- indium ruthenium oxide InRu₂O₆ in P3̄m1, (202̄1) facet, terminated by 4 O, with Ru₂O₂ beneath: DFT-r2SCAN outward relaxation of surface O atoms relative to the slab center -0.07 Å
- CaZnGe in P63/mmc, (0001) surface, ending in half a plane of Ca over ZnGe: DFT-r2SCAN outward relaxation of surface Ca atoms relative to the slab center -0.42 Å
- Sc-Mg-Zr compound Sc₂MgZr in P4/mmm, (101) facet, terminated by half a layer of Zr, with Sc beneath: DFT-r2SCAN outward relaxation of surface Zr atoms relative to the slab center -0.32 Å
- barium vanadium oxide Ba₈V₇O₂₂ in C2/m, (201̄) facet, terminated by 2 O (out of BaO₂), with BaO, VO, Ba (out of BaO₂) and O beneath: r2SCAN+U outward relaxation of surface O atoms relative to the slab center -0.08 Å
- CrNiB3 in Cmcm, (110) surface, ending in half a plane of Cr over half a plane of Cr and Ni: DFT-r2SCAN outward relaxation of surface Cr atoms relative to the slab center -0.13 Å
- vanadium phosphide VP₂ in C2/m, (001) facet, P-terminated, with V beneath: DFT-r2SCAN outward relaxation of surface P atoms relative to the slab center -0.52 Å
- calcium iridium oxide CaIr₂O₆ in P3̄1m, (0001) facet, terminated by half a layer of Ca, with 3 O beneath: DFT-r2SCAN outward relaxation of surface Ca atoms relative to the slab center -1.36 Å
- La2Fe2I in P63/mmc, (10-13) surface, ending in I over LaFe: r2SCAN+rVV10 outward relaxation of surface I atoms relative to the slab center 0.05 Å
- P6 Si4 Sr3(011) surface in P2₁/m, Sr-terminated, with Sr and SiP₂ beneath: DFT-r2SCAN outward relaxation of surface Sr atoms relative to the slab center -0.86 Å
- iron selenide FeSe₂ in Pa3̄, (110) facet, terminated by half a layer of Se, with FeSe and Se beneath: DFT-r2SCAN outward relaxation of surface Se atoms relative to the slab center -0.10 Å
- Ag2AsOF5 in Imm2, (110) surface, ending in F over Ag: DFT-r2SCAN outward relaxation of surface F atoms relative to the slab center -0.60 Å
- Tc-Al compound TcAl₆ in Cmcm, (111) facet, Al-terminated, with Al and 2 Al beneath: DFT-r2SCAN outward relaxation of surface Al atoms relative to the slab center -0.15 Å
- Sc-Ga compound ScGa in Cmcm, (110) facet, Ga-terminated, with Sc beneath: DFT-r2SCAN outward relaxation of surface Ga atoms relative to the slab center -0.34 Å
- silver niobium oxide AgNb₃O₈ in Ibam, (011) facet, O-terminated, with O and 2 O beneath: DFT-r2SCAN outward relaxation of surface O atoms relative to the slab center 0.04 Å
- CuIrO4 in Cmmm, (100) surface, ending in O over CuIrO2: DFT-r2SCAN outward relaxation of surface O atoms relative to the slab center -0.01 Å
- Sr-Mg-Ga compound SrMg₃Ga in P2₁/m, (001) facet, Mg-terminated, with Sr beneath: DFT-r2SCAN outward relaxation of surface Mg atoms relative to the slab center -0.21 Å